At the rev-vdW-DF2 level, an ordered monolayer of the aminosilane C8H21NSi (O-H* + R-SiMe2(NMe2) → O-SiMe2R* + HNMe2, R = butyl) on Si(111), with one OH on each top Si atom (3.13 molecules per nm², 2 per cell) (remark: this kind of calculation missed its lab check; such tilts were far too large) shows an average inclination of the tails to the substrate normal of 12 degrees. At the r²SCAN level, Be_i migration in niobium diboride (space group P6/mmm) (remark: not checked against measurements; the ideal crystal is unstable in this method) shows a barrier to migration parallel to the (001) plane of 1.63 eV, a migration barrier in all three dimensions of 1.71 eV, a dissolution energy of Be at the rate-limiting saddle point (reference: bulk beryllium) of 6.65 eV, a true interstitial energy above the ground-state configuration on a host lattice site of 0.82 eV and an Em for the direct interstitial mechanism, solute never residing on a host site of 0.80 eV. According to rev-vdW-DF2, Al(CH3)2BrCl* → Al(CH3)2Cl* + Br* on D0₂₃-ZrAl3(110), Al-terminated (remark: DFT didn't follow the whole path) has a r(Al···Br) of the scissile bond in the transition structure of 2.99 Å, an abs(ν_imag) at the TS, rigid slab of 50 1/cm, a net Bader charge of the adsorbate at the transition state of -0.95 e and a ΔZPE‡ (forward) of -0.01 eV. According to optB88-vdW//rev-vdW-DF2, the reaction cyclo[CH2CH2CH2CHCH]* → cyclo[CH2CH2CHCHCH]* + H* on Mo/N-terminated β-Mo2N(001) (remark: not checked against measurements) has an energy change of the surface reaction, each species adsorbed on its own of -0.29 eV. At the harmonic transition-state theory on r2SCAN+rVV10//rev-vdW-DF2 level, the reaction Rh(MeCp)(chd)* + O* → Rh(MeCp)* + cyclo[CH(O)CHCH2CH2CHCH]* on Rh(211) precovered with 7.9 O per nm² (1.78 nm² cell, chd: 1,3-cyclohexadiene) (remark: the same calculation in rev-vdW-DF2 missed its lab check on clean surfaces' barriers; the layer rearranges into a higher form than its reference, and a lower one may exist; an adsorbate's ring lies on the surface, and has nearly left its metal; the energy of spin polarization is rev-vdW-DF2's; the barrier may be too low, as DFT didn't follow the whole path; an earlier saddle may be higher; the slab's lower magnetic state isn't used; may be too fast, as any rise to the separated fragments isn't counted) shows a log10 of the site-normalized forward rate constant in s⁻¹ at unit coverages, 200 °C of 0.6, a log10 of the site-normalized forward rate constant in s⁻¹ at unit coverages, 300 °C of 2.7 and a log10 of the site-normalized forward rate constant in s⁻¹ at unit coverages, 400 °C of 4.2. At the PBEsol ΔSCF on r2SCAN geometries level, a defect pair of S at the O position and a H interstitial (S_O–H_i) in monoclinic hafnium oxide (space group P2_1/c) (charge +3, on the O site with 3 Hf at 2.04 to 2.14 Å, atom: Hf with 6 O at 2.02 to 2.30 Å and 1 S at 2.50 Å, 2.3 Å from the defect) (remark: such values missed their lab check, which had only other elements; the frozen core may make Hf's shifts 10 to 20% too large) shows an EB(Hf 4f) − EB(Hf 4f, perfect crystal) of 0.59 eV. At the HSE06 on r2SCAN geometries level, an O atom (bonded to 4 In; to 5 In without the defect; 3.66 Å from the defect) at an O vacancy holding one H (charge +1; as H on metal; the missing O was bonded to 3 In and 1 Ga; nearest metals In at 2.5 Å, In at 2.5 Å, In at 2.7 Å, Ga at 2.7 Å and In at 3.0 Å) in amorphous ternary oxide containing indium and gallium in a mole ratio of 1 to 1 (remark: such values missed their lab check; a learned potential made the glass; includes a lasting rearrangement of the glass) shows a ¹⁷O quadrupole coupling constant (C_Q) of -1.78 MHz. According to r²SCAN, an O atom (bonded to 3 Ga and 1 Zn; to 3 Ga without the defect; 3.60 Å from the defect) at interstitial H (charge -1; as a hydroxyl; nearest metals Ga at 2.3 Å, Zn at 2.4 Å, Zn at 2.6 Å, Zn at 2.7 Å and Zn at 3.0 Å) in amorphous Ga-Zn oxide (Ga:Zn = 1:2) (remark: not checked against measurements; a learned potential made the glass; metals trap two of the electrons, and in HSE06 such forms are almost never as stable as charge +1; includes a lasting rearrangement of the glass; without the cell's charged background, about 0.2 eV higher per unit of positive charge; with the core hole its sign may differ) has an initial-state O 1s core-level binding energy shift relative to the O average in the defect-free film of 0.43 eV and an initial-state chemical shift of the O 1s XPS binding energy from the same atom's defect-free value of 0.09 eV. At the r2SCAN+rVV10 level, a threefold-coordinated Si atom with one dangling bond and three N neighbours, near the interface between Si3N4 and the polar faces of Al0.25Ga0.75N (5.1 Å into the amorphous Si3N4 from interface 2, the N face, (000-1), of Al0.25Ga0.75N against Si3N4, total charge 0, reaction: among the atoms of Si-H + NH3, a step that breaks Si-H, Si-H and N-H and forms Si-H, Si-H and H-N) (remark: one path at one site in one model; a more direct path may be much lower; not checked against measurements) shows an energy barrier from the initial state to the transition state of 1.86 eV and an ETS − EFS of 1.86 eV. At the rev-vdW-DF2 level, Cu(hfac) adsorbed on Al/Cu-terminated η2-CuAl(001) (axes b < c < a) (hfac: hexafluoroacetylacetonate) shows a Cu–O bond length in the adsorbate of 2.05 Å and a d_max(C-F) within the adsorbate of 1.37 Å. At the ωB97M-V/SMD//B3LYP-D4 level, the aqueous oxidation of the Si-As bond of Si(OH)3-AsH2 (a cluster model of arsenic-doped silicon) by peracetic acid (3 further explicit waters, etchant at 1 mol/L, a second alternative to the lowest path found, multistep oxidation) (remark: this method missed its lab check) shows a Δ‡G at 25 °C (greatest increase from the reactants or any preceding local minimum) of 90.7 kJ mol⁻¹. At the optB88-vdW//rev-vdW-DF2 level, Ir(C2H4)2(2,4-pentanedionate) adsorbed on Ir(111) with a precoverage of 5.6 CO per nm² (1.61 nm² cell, acac: acetylacetonate) (remark: the same calculation in rev-vdW-DF2 missed its lab check on clean surfaces; it may split as it lands; it binds differently on the clean surface) shows an adsorption energy relative to that on the clean surface (positive = destabilized) of 0.79 eV. At the r2SCAN+rVV10 on rev-vdW-DF2 geometries level, an ordered monolayer of the phosphonic acid C10H6F17O3P (R-PO(OH)2 → RPO3* + H2, R = 1H,1H,2H,2H-perfluorodecyl) on adsorbate-free Ta(110) surface (3.72 molecules per nm², 2 per cell) (remark: not checked against measurements) shows an energy of reaction per attached molecule starting from the unfunctionalised substrate and the gas (negative if downhill) of -5.21 eV and a work function of the bare surface of 5.01 eV. According to LDA, orthorhombic Pca2_1 ZrO2 with Y and Si on 12.5% and 6.25% of the cation sites and compensating V_O on 3.12% of the O sites (stress-free, one quasi-random Zr26Y4Si2O62 cell, single domain, axis 1 the long one and 3 along the polarization as counted from fluorite) (remark: not checked against measurements; the polar phase is strongly distorted) has a C11 of 314 GPa, a C22 of 372 GPa, a C33 of 354 GPa, a C23 of 126 GPa, a C13 of 112 GPa and a C12 of 131 GPa. At the r2SCAN+rVV10//rev-vdW-DF2 level, SiClN(CH3)2 adsorbed on the (010) surface of ScSi with mixed Sc/Si termination (lattice parameters c < a < b) (remark: the same calculation in rev-vdW-DF2 missed its lab check; some starts fell apart, so it may be short-lived) shows a ΔEf (references: CH4(g), NH3(g), SiH4(g), HCl(g), H2(g)) of -0.25 eV. At the r²SCAN level, Si-substituted GaAlAs2 (P-4m2, 6.25% of Al atoms replaced, dopant density 6.8×10²⁰ cm⁻³) (ordered alloy, periodic array of neutral dopants, at the undoped r2SCAN lattice, no spin-orbit coupling) (remark: the same calculation in HSE06 missed its lab check) shows an increase in the optical gap ΔEg,opt (undoped host, rigid bands, equal electron density) of 0.374 eV, an optical effective mass of the undoped host in the rigid-band approximation at the same electron concentration of 0.329 m0 and an unscreened plasma frequency ħω_p (rigid-band model of the undoped host, same electron density) of 1.69 eV. According to PBEsol ΔSCF on HSE06 geometries, an O atom (bonded to 2 Hf at 1.91 to 1.95 Å with an angle of 141°; 5.1 Å from the defect's centre; 1.0 Å into the monoclinic HfO2 from the interface) at interstitial H (charge -1; 4.2 Å into the monoclinic HfO2 from the interface) in a stack of layer of (001)-oriented m-HfO2 with an amorphous SiO2 underlayer (remark: atoms' shifts narrowly missed their lab check; one small model of the interface) has an O 1s core-level shift relative to the same atom in the defect-free structure of -0.25 eV, an initial-state term of ΔEB(O 1s) relative to the same atom in the defect-free model of -0.24 eV and a contribution of final-state screening to the oxygen 1s XPS shift compared with the same atom without the defect of -0.01 eV. According to r²SCAN, SnO2 (P42/mnm) at a substitutional P doping level of 5.7×10²⁰/cm³ (2.08% of Sn positions) (periodic array of neutral dopants, at the undoped r2SCAN lattice, no spin-orbit coupling) (remark: the same calculation in HSE06 missed its lab check) has a height of the Fermi level above the valence band top of 2.524 eV, a doping-induced increase in optical bandgap of 0.866 eV, an electron optical effective mass of 0.342 m0 and a bare free-carrier plasmon energy of 1.52 eV. According to ωB97M-V//r2SCAN+rVV10, the etch reaction AgCl(s) + HCOOH(g) → Ag(HCOO)(g) + HCl(g) of AgCl bulk phase (space group Fm-3m) (remark: only r2SCAN+rVV10 has a lab check's verdict) has an overall reaction energy per removed atom of 2.94 eV. According to transition-state theory with Eckart tunneling on r2SCAN-D4//ωB97X-D3(BJ), the gas-phase oxidative addition Rh(acac)(CO) + H2S → RhH(acac)(SH)(CO) (acac: acetylacetonate) (remark: the same calculation in ωB97M-V missed its lab check on rates; in ωB97M-V at 300 °C it's limited by collisions, so only an upper bound; overstated, as the saddle lies below the reactants; may be far slower at low pressure) has a log₁₀ of the rate coefficient in cm³ molecule⁻¹ s⁻¹ at 100 °C in the high-pressure limit of -9.4, a log₁₀ of the rate coefficient in cm³ molecule⁻¹ s⁻¹ at 200 °C in the high-pressure limit of -9.3, a log₁₀ of the rate coefficient in cm³ molecule⁻¹ s⁻¹ at 300 °C in the high-pressure limit of -9.3 and a log₁₀ of the rate coefficient in cm³ molecule⁻¹ s⁻¹ at 400 °C in the high-pressure limit of -9.3. According to r2SCAN+rVV10, Pca2₁ Hf0.5Zr0.5O2 with 6.25% Sr on cation sites, compensated by vacancies on 3.12% of O sites ((001) film at +2% biaxial strain, one quasi-random Hf15Zr15Sr2O62 cell, single domain, axis 1 the long one and 3 along the polarization as counted from fluorite) (remark: not checked against measurements) has a C44 of 80 GPa, a C55 of 60 GPa and a C66 of 85 GPa. At the GGA-PBEsol level, BaZrO3 perovskite with 2 Al on Zr sites and 1 oxygen vacancy per 8 f.u. (lowest arrangement found, stress-free, space group Amm2, pseudocubic axes a ≤ b ≤ c, single domain at 0 K and fixed strain) (remark: the same calculation in r2SCAN+rVV10 missed its lab check) shows a directionally averaged static relative permittivity εr of 42.7, a static dielectric tensor component εaa of 37.3, a b-axis static k value of 37.3 and a static permittivity εc of 53.5. According to r2SCAN+rVV10//rev-vdW-DF2, the reaction NiCp(NO)* → Ni(Cp)* + NO* on Al/Ni-terminated NiAl(110) precovered with 22.4 Ni per nm² (0.94 nm² cell) (remark: the same calculation in rev-vdW-DF2 missed its lab check on clean surfaces' barriers; the surface itself rearranges; may include the slab's own magnetism; the layer rearranges into a higher form than its reference, and a lower one may exist; it binds differently on the clean surface) has a TS energy shift, covered minus clean surface, gas-referenced of -1.53 eV. At the r2SCAN+rVV10 level, the ligand transfer F* + Hacac → acac* + HF, which hands acac to a top Sc atom (originally bonded to 5 F) on ScF3(100) slab at its fivefold-coordinated site (1.62 nm² cell) (remark: this method missed its lab check on barriers; a higher saddle may lie on the way; a lower path may exist; a more strongly bound state lies off this path) shows an overall energy barrier, desorption included (largest energy rise from any state to any later state) of 1.03 eV. According to transition-state theory on r2SCAN+rVV10, the etch step (*Ge)GeH2Cl + H(g) → *Ge• + GeH3Cl(g) (H• breaking the last Ge-Ge back bond) on Ge(111) with one H bonded to every outermost Ge atom (1.25 nm² cell) (remark: this method missed its lab check on barriers; semilocal DFT tends to lower or remove radicals' barriers) has a base-10 logarithm of the forward rate per unoccupied site in s⁻¹, from the gas at 1 Torr, 25 °C of 4.6, a base-10 logarithm of the forward rate per unoccupied site in s⁻¹, from the gas at 1 Torr, 250 °C of 4.9 and a base-10 logarithm of the forward rate per unoccupied site in s⁻¹, from the gas at 1 Torr, 600 °C of 5.1. At the PBEsol + non-self-consistent spin-orbit coupling on rescaled r2SCAN geometries level, a free-standing 0.71 nm thick (0001) film of WC (space group P-6m2) (5 atomic layers, both faces W-terminated, with 6.8 Cl atoms/nm² adsorbed in an ordered layer on the top face, 300 K, current along [1-100]) (remark: not checked against measurements; the adsorbed atoms are so close that they probably repel and overlap) shows a width-normalized ballistic conductance at ΔEF = -0.2 eV of 4.80 G₀/nm, a width-normalized ballistic conductance at ΔEF = -0.1 eV of 5.04 G₀/nm, a width-normalized ballistic conductance at ΔEF = +0.1 eV of 5.20 G₀/nm and a width-normalized ballistic conductance at ΔEF = +0.2 eV of 5.39 G₀/nm. According to RPBE on r2SCAN+rVV10 geometries, a short-circuited TiN(111)/Al0.67Sc0.33N(0001)/TiN(111) capacitor with a wurtzite film and Ti-terminated electrodes (8 cation planes thick, ordered alloy with zigzag chains of the rarer cation, rock-salt TiN strained to fit the film, abrupt single-domain model, with Pt in place of the metal of the electrode's first plane at its top interface, polarized toward the top interface) (remark: not checked against measurements; the electrode is strained by up to 5.6%; an electrode reconstructed) has a ΔΦBn at the top interface vs. the unmodified interface of 0.47 eV. According to LAK on r2SCAN geometries, an O atom (bonded to 4 In at 2.15 to 2.47 Å) in amorphous In-Ga-Zn-O (In:Ga:Zn = 4:1:1) (defect-free, quenched sample 6) (remark: such values missed their lab check; a learned potential made the glass) has a ¹⁷O quadrupole coupling constant (C_Q) of -1.93 MHz. According to ωB97M-V//ωB97X-D3(BJ), the gas-phase dissociative ionization e⁻ + NbCl5(py) → NbCl5⁺ + pyridine + 2 e⁻ (py: pyridine) (remark: not checked against measurements) has an Eth (thermochemical, 0 K) of 11.35 eV. According to r2SCAN-D4/SMD//B3LYP-D4, Si–Si bond rupture by HF in an aqueous medium for silicon modeled as SiH3-SiH3 (4 further explicit waters, etchant at 1 mol/L, associative path) (remark: this method missed its lab check) has a G_rel of the reactant complex (RC) at 25 °C, with the infinitely separated reactants set to zero of 28.2 kJ mol⁻¹, a free energy of activation from the separated reactants to the first transition state at 25 °C (Si–F bond formation with 2 hydrogen transfers) of 81.0 kJ mol⁻¹, a ΔG of the adduct intermediate with respect to the separate reactants at 25 °C of 75.1 kJ mol⁻¹ and a ΔG of the product complex vs. separated reactants (25 °C) of -45.2 kJ mol⁻¹. According to LAK on r2SCAN geometries, a Ga atom (bonded to 4 O at 1.81 to 1.89 Å) in amorphous ternary oxide containing indium and gallium in a mole ratio of 1 to 5 (defect-free, quenched sample 8) (remark: such values missed their lab check; a learned potential made the glass) has a gallium-71 quadrupolar coupling C_Q of 13.6 MHz. At the r2SCAN on HSE06 geometries level, a defect pair of Cl at the C position and Ga at the Si position (ClC–GaSi) in 4H-silicon carbide (4H polytype, charge +1, spin 1/2, on the hexagonal site of C and the hexagonal site of Si, about Cs symmetry, nucleus: Cl with 3 Si at 2.22 to 2.47 Å and 1 Ga at 2.36 Å, part of the defect, 2.47 Å from the atom with the most spin) (remark: the isotropic part lacks core polarization; in a test radical the isotropic part was over 25% off the all-electron value) shows a ³⁵Cl isotropic hyperfine coupling constant of 62.3 MHz and an anisotropic HFCC b for ³⁵Cl (A∥ = a_iso + 2b) of 1.78 MHz.